PET-OMat-S (machine-learned potential) predicts that Y2In intermetallic (space group P63/mmc, no. 194) ([1-100] axis strained uniaxially by +2.4%) has an energy relative to the unstrained cell of 2.379 meV/atom and a uniaxial stress, positive in tension of 1.064 GPa. r2SCAN predicts that NbRuCu4 intermetallic (space group F-43m, no. 216) has a volume of 13 Å³ per atom. optB88-vdW predicts that Al7N2P5 (space group R3m, no. 160) (same cell size and shape as Ga7N2P5) has a calculated smallest direct gap of 0.400 eV. PBEsol gives the gallium aluminum antimonide Ga3AlSb4 (space group P-43m, no. 215) a calculated smallest direct gap of 0.276 eV. PET-OMAD-S (machine-learned potential) predicts that hexagonal diamond Sn (space group P63/mmc) (remark: without LO-TO splitting) has a highest zone-center phonon of 181 cm⁻¹. Experiment gives Sn (β-Sn, I41/amd) a highest zone-centre phonon of 132.5 cm⁻¹ (Γ5 mode, neutron scattering). HSE06 predicts that WAlO4 (space group C2/m) (+4.5% shear strain between [100] and [010]) has a calculated smallest direct gap of 2.395 eV, an energy relative to the unstrained cell of 9.716 meV/atom and a shear stress of 6.970 GPa. MACE-MPA-0 (machine-learned potential) gives the tantalum niobium titanium carbide Ta4NbTiC3 (space group P3m1, no. 156) a shear modulus (Hill average) of 103.7 GPa, a Young's modulus (Hill average) of 273.1 GPa, an elastic constant C11 of 441.9 GPa, an elastic constant C12 of 153.7 GPa, an elastic constant C13 of 152.5 GPa and an elastic constant C33 of 438.5 GPa. r2SCAN predicts that PtCoO2 (space group R-3m) (-1.2% biaxial strain in the (0001) plane) has an energy relative to the unstrained cell of 4.676 meV/atom and a mean in-plane stress, positive in tension of -6.249 GPa.